First-principles data

- O interstitial in amorphous Ga$_2$O$_3$, at a site where it rests at charge 0 as a peroxide ion, with O bonded to Ga at 1.95 Å, Ga at 2.01 Å, and O bonded to Ga at 2.02 Å, Ga at 2.13 Å, Fermi level at the conduction band minimum, against ½O2: r2SCAN meta-GGA (remark: a learned potential made the glass; not checked against measurements, and a related check on crystals missed; a single hole may be bound too weakly; one site in one model) formation energy of the defect in the -1 charge state 0.17 eV
- cyclo[C(CHC)CH(O)CHCCCH] surface species on ruthenium (10$\bar{1}$1): rev-vdW-DF2 (remark: this method missed its lab check) formation energy relative to CH$_4$(g), H$_2$O(g) and H$_2$(g) 7.48 eV
- interstitial Cl in amorphous Ga-Zn oxide (Ga:Zn = 1:5), at a site where it rests at charge -1 as a chloride ion, with Cl bonded to Zn at 2.33 Å, Zn at 2.59 Å, Fermi level at the conduction band minimum, against ½Cl2: HSE06 (relaxed in HSE06) (remark: a learned potential made the glass; not checked against measurements; one site in one model) formation energy of the defect in the -1 charge state -1.58 eV
- Ti(CH3)Cl2 adsorbed on Al-terminated Al3Ti(110): r2SCAN+rVV10//rev-vdW-DF2 (remark: the same calculation in rev-vdW-DF2 missed its lab check; may include the slab's own magnetism) E$_{form}$ using solid Ti and CH$_4$, HCl and H$_2$ gases as references -3.73 eV